r2SCAN with semicore states run on amorphous InGaZnO4 of low density (5.24 g/cm³), Zn atom (bonded to 4 O at 1.88 to 1.98 Å), defect-free, quenched sample 4 (remark: such values missed their lab check; a learned potential made the glass) finished: quadrupole coupling C_Q of ⁶⁷Zn = 18.8 MHz